Q: What does DFT-PBE give for Ti3Mo (space group Fm-3m)?
A: The formation energy is 0.01 eV atom⁻¹.

Q: What does DFT-r2SCAN give for Na2AuBO4 (space group P42/m)?
A: The formation energy is -1.56 eV atom⁻¹.

Q: What does DFT-r2SCAN give for B₂Re₃W₂ (space group C2/c, no. 15)?
A: The formation energy is -0.23 eV atom⁻¹.

Task: estimate the r2SCAN+rVV10 result for CsRbSe (space group R-3m).
Answer: formation energy -1.28 eV atom⁻¹

Task: estimate the DFT-r2SCAN result for BeCeSi₂ (space group Cmcm, no. 63).
Answer: formation energy -0.48 eV atom⁻¹

Q: What does r2SCAN+rVV10 give for As₃Cr₃Cs (space group P2₁/m, no. 11) (spin-paired calculation)?
A: The formation energy is -0.19 eV atom⁻¹.

Q: What does r2SCAN+U give for O₂V (space group Pbca, no. 61)?
A: The formation energy is -2.46 eV atom⁻¹.
Experimentally, O2V (α) has a formation enthalpy of -713.7 kJ/mol (298 K).

Task: estimate the r2SCAN+rVV10 result for CuRbS₂Zn (space group I4̄m2, no. 119).
Answer: formation energy -0.92 eV atom⁻¹

Q: What does DFT-r2SCAN give for Ca2AsF (space group I-42d)?
A: The formation energy is -2.20 eV atom⁻¹.

Task: estimate the r2SCAN+rVV10 result for In₂Mg₂Se₅ (space group C2, no. 5).
Answer: formation energy -1.00 eV atom⁻¹

Q: What does DFT-r2SCAN give for As₆NiTh₃ (space group P2₁/m, no. 11)?
A: The formation energy is -1.12 eV atom⁻¹.

Task: estimate the r2SCAN+D4 result for BiCl₆Lu (space group P2₁/m, no. 11).
Answer: formation energy -1.86 eV atom⁻¹

Task: estimate the r2SCAN+rVV10 result for In(IO3)3 (space group R-3).
Answer: formation energy -0.66 eV atom⁻¹

Task: estimate the DFT-PBE result for AcAuZn (space group P63/mmc).
Answer: formation energy -0.66 eV atom⁻¹

Task: estimate the r2SCAN+rVV10 result for Tl5AsS4 (space group Cm).
Answer: formation energy -0.36 eV atom⁻¹

Task: estimate the DFT-r2SCAN result for Ti2Mn3Pt5Sb5 (space group Imm2).
Answer: formation energy -0.73 eV atom⁻¹

Task: estimate the DFT-r2SCAN result for H₇P₃Si₄ (space group P31m, no. 157).
Answer: formation energy -0.06 eV atom⁻¹

Task: estimate the r2SCAN+rVV10 result for K2HgBr4 (space group P21/m).
Answer: formation energy -1.35 eV atom⁻¹
Measurements on K2HgBr4 (phase not stated) find a formation enthalpy of -963.6 kJ/mol.

Task: estimate the DFT-r2SCAN result for AsMg₄N₆P (space group Cm, no. 8).
Answer: formation energy -0.88 eV atom⁻¹

Task: estimate the r2SCAN+U result for NbO₆Re (space group P1, no. 1).
Answer: formation energy -2.29 eV atom⁻¹

Q: What does r2SCAN+rVV10 give for VReCl6 (space group R3)?
A: The formation energy is -1.28 eV atom⁻¹.

Q: What does r2SCAN+rVV10 give for Co₃Ni₂Zn (space group C2/m, no. 12)?
A: The formation energy is 0.01 eV atom⁻¹.

Task: estimate the DFT-r2SCAN result for quaternary Heusler VMnCoAl (space group F-43m).
Answer: formation energy -0.31 eV atom⁻¹

Q: What does r2SCAN+rVV10 give for I₇NbTa₂ (space group I4/mmm, no. 139)?
A: The formation energy is -0.54 eV atom⁻¹.

Task: estimate the DFT-PBE result for AuF₇Ir (space group Imma, no. 74).
Answer: formation energy -1.28 eV atom⁻¹

Q: What does DFT-PBE give for NaCoCl3 (space group Cc)?
A: The formation energy is -1.08 eV atom⁻¹.

Task: estimate the r2SCAN+rVV10 result for Bi₂O₈Pd₅ (space group P4̄m2, no. 115).
Answer: formation energy -0.80 eV atom⁻¹

Task: estimate the DFT-r2SCAN result for Na₂S₄SbSc (space group P2/m, no. 10).
Answer: formation energy -1.38 eV atom⁻¹

Q: What does DFT-r2SCAN give for As₂GePa₂ (space group P4/nmm, no. 129)?
A: The formation energy is -0.97 eV atom⁻¹.

Task: estimate the DFT-r2SCAN result for PaIrSn (space group F-43m).
Answer: formation energy -0.76 eV atom⁻¹

Q: What does r2SCAN+U give for Fe3AsO6 (space group P1)?
A: The formation energy is -1.54 eV atom⁻¹.

Q: What does DFT-PBE give for GeRuTb (space group Pnma, no. 62)?
A: The formation energy is -0.69 eV atom⁻¹.